Computed values

PdCu6(10-17) slab in R-3m; r²SCAN; E_surf: 1.6 J/m^2
D023 MnPd3 in I4/mmm; r²SCAN; B_0: 162 GPa
La2Al17 in R-3m; GGA-PBEsol; magnetization M: 0.0 Bohr magnetons per atom
Y3Si2(100) slab in P4/mbm; r²SCAN; E_surf: 1.3 J/m^2